Simulation summary

compound  theory  log moment slope with log volume  hydrostatic bulk modulus [GPa]
C14 Co3W2Si  r2SCAN  6.40  311